DFT results

Compound	Space group	Method	Remark	Mixing enthalpy with respect to R-3m CBiO3 and R-3m CSbO3 [meV atom⁻¹]
C2BiSbO6	R3m	r2SCAN+D3(BJ)	doubtful: the cell and its end members may not have kept one structure	0.270